Simulation summary

compound  case  method  remark  Ea,app (from the gas-phase reactant) [eV]
elementary step CH3CH2I* ⟶ CH3CHI* + H* on a Ru(0001) surface precovered with hexafluoroacetylacetonate at 1.3 nm⁻²  1.59 nm² cell, hfac: hexafluoroacetylacetonate  optB88-vdW//rev-vdW-DF2  the same calculation in rev-vdW-DF2 missed its lab check on clean surfaces' barriers; any barrier to entering the layer is left out; only an estimate, as no saddle converged; further bonds break past the saddle  -1.06